First-principles data

Formula	Space group	System	Functional	Result
Hf2NbC2N	I4mm	-	PET-OMAD-S (machine-learned potential)	GH 164.3 GPa; Young's modulus (Voigt–Reuss–Hill average) 404.6 GPa; C11 476.1 GPa; C12 197.4 GPa; C13 94.92 GPa; C33 530.1 GPa
HfMoCP	P3m1	-	PET-OMAD-S (machine-learned potential)	GH 118.6 GPa; Young's modulus (Voigt–Reuss–Hill average) 300.0 GPa; C11 323.1 GPa; C12 115.1 GPa; C13 156.7 GPa; C33 441.3 GPa
monoclinic B2NP	Cm, no. 8	-1.5% axial strain in the [010] direction	PBE+D3(BJ)	GH 105.9 GPa; Young's modulus (Voigt–Reuss–Hill average) 269.6 GPa; E(ε) − E(0) 3.329 meV/atom; uniaxial stress (+ tensile, − compressive) -7.431 GPa; Poisson's ratio (Voigt–Reuss–Hill average) 0.273
rhombohedral TlYS2	R-3m, no. 166	-	DFT (PBEsol)	GH 29.40 GPa; Young's modulus (Voigt–Reuss–Hill average) 74.11 GPa; C11 92.39 GPa; C12 26.60 GPa; C13 33.90 GPa
tetragonal Sr2TeO	P4/mmm, no. 123	-	DFT (PBEsol)	GH 29.52 GPa; Young's modulus (Voigt–Reuss–Hill average) 72.73 GPa; ω_max(Γ) of the simulation cell 216.2 cm^-1; Poisson's ratio (Voigt–Reuss–Hill average) 0.232; polycrystalline P-wave velocity 4.259 km s⁻¹; polycrystalline shear wave velocity 2.516 km s⁻¹
trigonal GaAl2N3	P3m1, no. 156	-3% (0001) biaxial strain	DFT (PBEsol)	GH 113.6 GPa; Young's modulus (Voigt–Reuss–Hill average) 294.1 GPa; C11 444.4 GPa; C12 167.9 GPa; C13 108.0 GPa
cubic NaZn3	Pm-3m, no. 221	-	PBE+D3(BJ)	GH 18.88 GPa; Young's modulus (Voigt–Reuss–Hill average) 49.71 GPa; C11 61.34 GPa; C12 37.14 GPa; C44 25.43 GPa; Poisson's ratio (Voigt–Reuss–Hill average) 0.317
cubic TaNb	Pm-3m, no. 221	-	PET-OMAD-S (machine-learned potential)	GH 20.14 GPa; Young's modulus (Voigt–Reuss–Hill average) 57.98 GPa; ω_max(Γ) of the simulation cell 196.1 cm^-1; enthalpy of mixing ΔH_mix with respect to pure Im-3m niobium and Im-3m tantalum 2.625 meV/atom; Poisson's ratio (Voigt–Reuss–Hill average) 0.440; polycrystalline P-wave velocity 3.800 km s⁻¹